Simulation summary

a-GaZnO (Ga:Zn = 2:1), O atom (bonded to 2 Ga and 1 Zn; 2.89 Å from the defect) at an O vacancy (charge +2; the missing O was bonded to 3 Ga; nearest metals Ga at 2.1 Å, Ga at 2.1 Å, Ga at 2.6 Å, Ga at 2.8 Å and Zn at 2.9 Å)
functional: r²SCAN
remark: not checked against measurements; a learned potential made the glass; without the cell's charged background, about 0.2 eV higher per unit of positive charge; with the core hole its sign may differ
initial-state O 1s core-level binding energy shift relative to the O average in the defect-free film: -0.24 eV
initial-state O 1s core-level shift (CLS) from the same atom's binding energy in the pristine structure: 0.06 eV

amorphous multicomponent oxide with In, Ga and Zn cations in a mole ratio of 2:1:3, O atom (bonded to 1 In, 1 Ga and 2 Zn; to 1 Ga and 2 Zn without the defect; 2.92 Å from the defect) at an O vacancy (charge +2; the missing O was bonded to 1 Ga and 2 Zn; nearest metals Zn at 2.0 Å, Ga at 2.4 Å, Zn at 2.7 Å, Zn at 2.8 Å and Ga at 3.3 Å)
functional: r²SCAN
remark: not checked against measurements; a learned potential made the glass; includes a lasting rearrangement of the glass; without the cell's charged background, about 0.2 eV higher per unit of positive charge; with the core hole its sign may differ
initial-state O 1s core-level binding energy shift relative to the O average in the defect-free film: 0.27 eV
initial-state O 1s core-level shift (CLS) from the same atom's binding energy in the pristine structure: 0.22 eV

amorphous In-Zn oxide (In:Zn = 1:3), O atom (bonded to 2 In and 2 Zn; 2.62 Å from the defect) at an O vacancy with one H 3.0 Å away (charge -1; as H on metal; the missing O was bonded to 1 In and 3 Zn; the metals nearest to the vacant site are Zn at 1.4 Å, Zn at 1.5 Å, In at 2.1 Å, Zn at 2.5 Å and Zn at 3.2 Å)
functional: r²SCAN
remark: not checked against measurements; a learned potential made the glass; it may ionize in a larger cell; metals trap two of the electrons, and in HSE06 such forms are almost never as stable as charge +1; without the cell's charged background, about 0.2 eV higher per unit of positive charge; with the core hole its sign may differ
initial-state O 1s core-level binding energy shift relative to the O average in the defect-free film: -0.12 eV
initial-state O 1s core-level shift (CLS) from the same atom's binding energy in the pristine structure: 0.04 eV

amorphous In-Ga-Zn oxide (In:Ga:Zn = 3:1:1), O atom (bonded to 2 In and 1 Ga; 3.37 Å from the defect) at an O vacancy (charge 0; the missing O was bonded to 2 In and 2 Zn; nearest metals Zn at 1.6 Å, Zn at 1.8 Å, In at 1.8 Å, In at 2.5 Å and Zn at 3.7 Å)
functional: r²SCAN
remark: not checked against measurements; a learned potential made the glass; with the core hole its sign may differ
initial-state O 1s core-level binding energy shift relative to the O average in the defect-free film: 0.08 eV
initial-state O 1s core-level shift (CLS) from the same atom's binding energy in the pristine structure: -0.14 eV